DFT results

Within GW (G0W0 from PBEsol), a sheet of Sc2Se3 is found to have a calculated widest gap in the density of states around E$_F$ of 2.883 eV and a calculated ε(lowest unoccupied) − ε(highest occupied) of 2.883 eV.